## α-Al2O3, Ir in an interstitial position (Ir_i), charge -2, spin 1/2, about C1 symmetry, nucleus: Ir with 4 Al at 2.21 to 2.53 Å and 4 O at 2.28 to 2.51 Å, part of the defect and with the most spin
DD-PBE0 on HSE06 geometries results
remark: a lower, rearranged state exists
N↑ − N↓ in the atom's Voronoi cell: 0.679 electrons